First-principles data

- clean Mo(110), surface Mo atom (bonded to 10 Mo, and to O of the adsorbate; 0.1 Å above the adsorbate-free surface's top heavy atom; one of 3 alike) beside intact adsorbed Hf(OiPr)4, at a coverage of 0.65/nm²: r2SCAN+rVV10 length of the shortest molybdenum–molybdenum bond 2.72 Å, maximum bond distance r_max(Mo–Mo) 3.21 Å, bond length between surface Mo and adsorbate O 2.19 Å